amorphous InGaZnO4, Ga atom (bonded to 4 O; 3.43 Å from the defect) at an O vacancy (charge 0; the missing O was bonded to 1 In, 1 Ga and 2 Zn; nearest metals Ga at 1.7 Å, Zn at 1.8 Å, Zn at 2.3 Å, In at 2.4 Å and Zn at 3.2 Å) | LAK on r²SCAN geometries (remark: such values missed their lab check; a learned potential made the glass) | gallium-71 quadrupolar coupling C_Q: 7.3 MHz